{"compound": "cubic germanium", "space_group": "Fd3̄m", "system": "C substituting for Ge at the 30° Shockley partial, Burgers vector 1/6⟨112⟩, line along ⟨110⟩, glide plane (111), core structure: glide set, with its core atoms paired along the line, one defect per 16.1 Å of line", "method": "r2SCAN", "nearest-neighbor distance of C at the dislocation core, charge state 0 [Å]": 2.05, "net atomic charge of C at the dislocation core from Löwdin population analysis, charge state 0 [e]": -0.64, "distance of the lowest-energy site from the dislocation core centre, charge state 0 [Å]": 4.3, "excess Voronoi volume, in the undecorated dislocation core, of the lowest-energy site for defect charge 0 [%]": -4.8}
{"compound": "cubic silicon", "space_group": "Fd3̄m", "system": "C substituting for Si at an undissociated screw dislocation, Burgers vector 1/2⟨110⟩, line along ⟨110⟩, core structure: glide set, reconstructed with a double period, one defect per 15.4 Å of line", "method": "r2SCAN", "distance between carbon and its closest atom in the bulk, charge 0 [Å]": 2.01, "q_Löwdin(C), bulk, defect charge 0 [e]": -0.77, "relaxation volume Ω_rel in the bulk for charge state 0 [Å³]": -25.1}
{"compound": "Fe", "space_group": "Im-3m", "system": "interstitial C at the 1/2⟨111⟩ screw dislocation, Burgers vector 1/2⟨111⟩, line along ⟨111⟩, one defect per 7.4 Å of line", "method": "RPBE", "distance between C and its closest neighboring atom in the bulk [Å]": 1.78, "Lowdin charge of C, bulk [e]": -0.96}
{"compound": "Rh", "space_group": "Fm-3m", "system": "interstitial C at the 1/2⟨110⟩ edge dislocation, Burgers vector 1/2⟨110⟩, line along ⟨112⟩, glide plane (111), one defect per 9.3 Å of line", "method": "PBEsol", "distance between C and its closest neighboring atom in the bulk [Å]": 1.99, "Lowdin charge of C, bulk [e]": -0.59}
{"compound": "cubic gallium arsenide", "space_group": "F4̄3m", "system": "C substituting for As at an undissociated screw dislocation, Burgers vector 1/2⟨110⟩, line along ⟨110⟩, core structure: glide set, reconstructed with a double period, one defect per 16.0 Å of line", "method": "r2SCAN", "distance between carbon and its closest atom in the bulk, charge -1 [Å]": 2.04, "q_Löwdin(C), bulk, defect charge -1 [e]": -0.75}
{"compound": "cubic tungsten", "space_group": "Im3̄m", "system": "interstitial carbon atom at the 1/2⟨111⟩ edge dislocation, Burgers vector 1/2⟨111⟩, line along ⟨112⟩, glide plane (110), one defect per 7.7 Å of line", "method": "PBEsol", "shortest bond length of C at the dislocation core [Å]": 2.06, "Loewdin partial charge of the carbon atom at the dislocation core [e]": -0.70, "distance from the dislocation core center to the most stable site [Å]": 1.9, "Voronoi excess volume of its most favourable core site before segregation [%]": 5.7}